Computed values

According to AM05, As2Fe2O7 in P2_1/c, monoclinic has a density of states within about 0.4 eV of the Fermi energy of 0.482 states/eV per atom, a spin polarization ratio near the Fermi energy of -96.95 % and a largest single-site spin moment (m_max) of 3.612 μ_B.
At the SevenNet-l3i5 (machine-learned potential) level, GaMg2Y3 in P-3m1, trigonal shows an E_form of -0.3 eV/atom.
At the DFT-PBEsol level, Eu2STe in P4/mmm, tetragonal (+3% uniaxial strain along [100], other dimensions held) shows a mean nearest-neighbor separation of 3.049 Å, a shortest Eu nearest-neighbour distance of 3.049 Å and a d_max from Eu to its first coordination shell of 3.089 Å.
At the PET-OMat-S (machine-learned potential) level, AgAl3Ba2Mg4 in P-4m2, tetragonal shows a lowest zone-centre optic mode frequency (negative when imaginary) of -50.15 cm⁻¹.
At the r2SCAN+D3(BJ) level, PtS6Sn2 in P-3m1, trigonal (remark: doubtful: two programs disagree under rev-vdW-DF2) shows a length of lattice vector c of 17.06 Å.
At the DFT-HSE06 level, Li2HPS4 in P1 shows a calculated minimum vertical band gap of 3.776 eV and a directionally averaged hole effective mass (harmonic mean) of 1.389 m0.
According to GW (G0W0 from r2SCAN), Ag4Ge2S4SeTe in Cm, monoclinic (-2% biaxial strain in the (001) plane) has a calculated energy band gap of 1.3 eV.
At the DFT-r2SCAN level, Cu3V in P6_3/mmc, hexagonal (remark: not the ground state) shows a crystallographic density Dx of 8.095 g/cm^3, a mean nearest-neighbor separation of 2.569 Å, an a-axis length of 5.216 Å, a length of lattice vector c of 4.207 Å and a shortest distance between copper and a neighbouring atom of 2.558 Å.
At the DFT-r2SCAN level, Pt7Mn4 in P-1 (remark: not the ground state) shows a spin polarization ratio near the Fermi energy of 10.01 % and a largest single-site spin moment (m_max) of 4.081 μ_B.
According to DFT (LDA), SiGe in I-4m2 (on the lattice of SiSn) has a calculated energy band gap of 0.0 eV. As measured, Si0.5Ge0.5 (alloy, amorphous) has an optical gap of 1.45 eV (film, hydrogenated a-Si,Ge:H, about 50 at.% Ge, glow discharge, Tauc plot).
According to DFT-HSE06, AlGa3In2Li2 in Immm, orthorhombic has a lowest zone-centre optic mode frequency (negative when imaginary) of 37.22 cm⁻¹.
At the DFT-HSE06 level, NO2SrTa in Pmc2_1, orthorhombic (-1% uniaxial strain along [010]) shows an a-axis length of 3.984 Å, a cell length b of 5.709 Å, a length of lattice vector c of 5.773 Å, a crystallographic density Dx of 7.957 g/cm^3, a mean nearest-neighbor separation of 2.081 Å and a shortest Ta nearest-neighbour distance of 1.887 Å.
According to DFT-HSE06, DyHO2 in P2_1/m, monoclinic (on the lattice of SmHO2) has a calculated energy band gap of 5.1 eV.
According to DFT-r2SCAN, In2MnO6Sn in R3, rhombohedral (+3% biaxial strain in the (10-10) plane, other dimensions held) has a largest single-site spin moment (m_max) of 4.550 μ_B, a total energy per atom referenced to zero strain of 22.71 meV atom⁻¹ and an avg. in-plane stress (+ = tension) of 9.506 GPa.
At the DFT-r2SCAN level, AsC2Hf4S in P-6m2, hexagonal shows a density of states within about 0.2 eV of the Fermi energy of 0.327 states/eV per atom.
According to DFT-PBEsol, AlHf2V in P4/mmm, tetragonal (on the lattice of Hf2VIn) has a density of states within about 0.2 eV of the Fermi energy of 1.152 states/eV per atom, an avg. Fermi velocity vF of 2.728 10⁵ m/s, a spin polarization ratio near the Fermi energy of -13.75 % and a largest single-site spin moment (m_max) of 0.242 μ_B.
According to mBJ, BaBi4O12Sr in C2/m, monoclinic (+0.8% biaxial strain in the (001) plane) (remark: doubtful) has a directionally averaged hole effective mass (harmonic mean) of 5.804 m0.
At the r2SCAN+SOC level, BiIrTi6 in Pm-3, cubic shows a density of states within about 0.2 eV of the Fermi energy of 0.999 states/eV per atom.
According to DFT-HSE06, Ca2HgPt2 in Immm, orthorhombic (remark: without LO-TO splitting) has a highest Γ-point phonon frequency of 218 cm⁻¹.
According to MACE-MPA-0 (machine-learned potential), C4MoV3 in I4/mmm, tetragonal has a transverse wave speed cT in a polycrystalline solid of 5.243 km/s and an elastic Debye temperature θD of 824.8 K.
At the RPA@r2SCAN level, BaRh3Sn2 in P6/mmm shows an E_form of -0.6 eV/atom.
At the DFT-HSE06 level, Cu2TiSeTe2 in Cmc21 (-0.5% uniaxial strain along [010]) shows a calculated energy band gap of 0.0 eV.
At the WC level, F6KRb2Ru in Fm-3m, cubic shows a net spin moment of 0.1 μB per atom.
According to DFT-HSE06, Ag6Ge5In2Sn3Sr4 in Fmm2, orthorhombic has a calculated energy band gap of 0.0 eV.
According to MACE-MPA-0 (machine-learned potential), La2CrCu3P4 in P-4m2 has an atomic volume of 17 Å³ per atom.
According to PET-OMat-S (machine-learned potential), Cs2SCl4Br2 in I4/mmm has a C44 of 8.80 GPa, a Poisson's ratio (Voigt–Reuss–Hill average) of 0.252, a longitudinal wave speed cL in a polycrystal of 2.472 km/s, a transverse wave speed cT in a polycrystalline solid of 1.423 km/s and an elastic Debye temperature θD of 145.1 K.
According to GFN1-xTB (tight binding), Nb8Re in I4/mmm has a lowest zone-centre optic mode frequency (negative when imaginary) of 70.01 cm⁻¹.
At the r2SCAN+D3(BJ)-ATM level, C10H8N2S in P-1, triclinic (at 3 GPa) shows a directionally averaged hole effective mass (harmonic mean) of 2.639 m0.
According to rVV10, C12H4I4O2S4 in P-1, triclinic (-0.5% biaxial strain in the (100) plane) has a total energy per atom referenced to zero strain of 0.140 meV atom⁻¹ and an avg. in-plane stress (+ = tension) of -0.197 GPa.
According to DFT-PBEsol, Ca2LuSbO6 in C2/m has an E_form of -2.8 eV/atom.
According to vdW-DF-cx, Bi4S7Sn in P-3m1, trigonal has an atomic volume of 26 Å³ per atom.
According to DFT (LDA), Fe5Ga4Mn in P4/mmm, tetragonal has a density of states within about 0.2 eV of the Fermi energy of 1.218 states/eV per atom, a spin polarization ratio near the Fermi energy of -16.94 % and a largest single-site spin moment (m_max) of 1.896 μ_B.